Crystal & Space group & experimental value & Functional & Result \\
\hline
GaS₂Tl & I4/mcm & GaS2Tl (C2/c): density = 5.72 g/cm³ (single crystal, 293 K); GaS2Tl (monoclinic, C2/c): smallest direct gap = 2.62 eV (single crystal, low temperature, exciton peak plus estimated exciton binding energy, exciton absorption) & HSE06 & theoretical min. direct gap 1.33 eV; mass density 5.76 g cm⁻³; decomposition energy ΔE_d (compound minus competing phases) 47 meV per atom \\
KIn5S8 & C2/m & - & HSE06 & theoretical energy gap 2.3 eV \\